First-principles data

- aqueous conversion of [Ba(NO3)(OH)(H2O)7] (roughly tricapped trigonal prismatic, singlet, ligand bound by 1 O) to [Ba(NO3)(OH)(H2O)6] (dodecahedral, singlet, ligand bound by 1 O), balanced by liquid water; ligand, in any protonation state: nitrate: LC-ωPBE-D3(BJ)/SMD//B3LYP-D4 with no outer waters (remark: not checked against measurements) standard Gibbs free energy change at 25 °C -2.7 kJ/mol
- CoSi (P213), unsupported Ø 1.35 nm nanowire with [110] axial orientation, made, 84 atoms/cell, cell formula Co42Si42, 300 K, I ∥ wire axis: PBEsol on rescaled r2SCAN geometries (remark: not checked against measurements) ballistic conductance for a Fermi level shift of -0.2 eV 2.04 G₀, ballistic conductance for a Fermi level shift of -0.1 eV 2.28 G₀, ballistic conductance for a Fermi level shift of +0.1 eV 2.12 G₀, ballistic conductance for a Fermi level shift of +0.2 eV 2.54 G₀
- zinc blende AlN with B on 4.17% of the cation sites and La on 4.17% of the cation sites, stress-free, one quasi-random Al44B2La2N48 cell: r2SCAN+rVV10 (remark: not checked against measurements) a-axis lattice parameter 4.385 Å
- Al(CH3)3_ads → Al(CH3)2_ads + CH3_ads on CuAl2(001) (θ phase, Al termination, 6.8 preadsorbed I/nm²), surface cell area 1.46 nm²: r2SCAN+rVV10//rev-vdW-DF2 (remark: the same calculation in rev-vdW-DF2 missed its lab check on clean surfaces' barriers; the surface itself rearranges; the layer rearranges into a higher form than its reference, and a lower one may exist; any barrier to entering the layer is left out; only an estimate, as no saddle converged) transition-state energy relative to the gas-phase reactant 0.33 eV
- AlH(CH3)2* dissociating to Al(CH3)2* + H* on Al/Ni-terminated NiAl(110) at 1.2 iPr-dad/nm², 1.64 nm² cell, iPr-dad: 1,4-diisopropyl-1,4-diazabutadiene: harmonic transition-state theory on rev-vdW-DF2 (remark: this method missed its lab check on clean surfaces' barriers) 200 °C forward rate constant, log10(k/s⁻¹) 12.7, 300 °C forward rate constant, log10(k/s⁻¹) 12.8, 400 °C forward rate constant, log10(k/s⁻¹) 12.8, log10 of the reverse rate constant in s⁻¹ at 300 °C, per site at unit coverages 11.2, log₁₀ of the reaction probability per gas-surface collision at 300 °C, without blocking by the layer 0.0
- the reaction Si2Cl6* → SiCl2SiCl3* + Cl* on Ni-terminated δ-Ni2Si(100) (axes b < a < c) precovered with 1.9 PF3 per nm², 1.05 nm² cell: rev-vdW-DF2 (remark: this method missed its lab check on clean surfaces' barriers; any barrier to entering the layer is left out) transition-state energy relative to the gas-phase reactant -0.80 eV
- gaseous ScCp2(SH), name: bis(cyclopentadienyl)(sulfanyl)scandium: ωB97X-D3(BJ) Sc partial atomic charge (Hirshfeld) 0.40 e, Hirshfeld charge of each Cp ring -0.05 e, Hirshfeld charge q(SH) -0.29 e
- amorphous mixed oxide of indium, gallium and zinc in the atomic proportions 3:2:1, In atom (bonded to 5 O; 2.74 Å from the defect) at interstitial H (charge -1; as a hydroxyl; nearest metals Zn at 2.4 Å, Zn at 2.6 Å, Ga at 2.7 Å, In at 2.7 Å and In at 3.0 Å): HSE06 on r2SCAN geometries (remark: such values missed their lab check, which had only other elements; a learned potential made the glass; metals trap two of the electrons, and in HSE06 such forms are almost never as stable as charge +1; includes a lasting rearrangement of the glass; the sign means little, as η is near 1) ¹¹⁵In nuclear quadrupole coupling constant (C_Q) -114 MHz